- ordered Mg₀.₂₅Hg₀.₇₅Te in P4̄3m, No. 215, holes: HSE06+SOC Seebeck coefficient (1e+18 cm⁻³ doping, 300 K) 456 uV/K, Seebeck coefficient (1e+19 cm⁻³ doping, 300 K) 262 uV/K, Seebeck coefficient (1e+20 cm⁻³ doping, 300 K) 99 uV/K, Seebeck coefficient (1e+21 cm⁻³ doping, 300 K) 28 uV/K